Computed values

optB88-vdW//rev-vdW-DF2 predicts that the reaction Al(N(CH3)2)(EtCp)* → Al(N(CH3)2)* + (EtCp)* on Al-terminated Ni2Al3(10-11) (remark: the same calculation in rev-vdW-DF2 missed its lab check) has an activation barrier from the adsorbed reactant of 0.47 eV. HSE predicts that an O vacancy with added F near the interface of amorphous Al2O3 on amorphous SiO2 (0.5 Å into the amorphous Al2O3 from interface 2) (remark: one site in one model; includes a wider rearrangement of the stack; not checked against measurements) has a binding energy (positive if bound) relative to a free F atom (charge +1 before and after) of 7.26 eV.